Calculated properties

With PBEsol+DMFT, we obtain for the point defect Mo$_{W}$ in hexagonal WRh$_3$ [P6$_3$/mmc, no. 194] (1 out of 6) a largest lasting moment of a d shell in the paramagnet of 0.087 μB and a largest instantaneous moment of a d shell of 1.796 μB.
With r²SCAN, we obtain for the (110) facet of tetragonal RhAg$_3$Zn$_4$ [P4/mmm, no. 123] (t$_{film}$ = 10.8 Å) a work function of 4.57 eV.
With WC, we obtain for monoclinic Si$_6$CGe$_5$ [C2, no. 5] (remark: doubtful: it includes the strain energy of another functional's geometry) an energy of formation of 0.10 eV per atom.
Calculations on MnFe4Pt4Ni [P4mm] with r²SCAN (remark: not the ground state) yield a lattice constant a of 2.734 Å and a lattice constant c of 18.19 Å.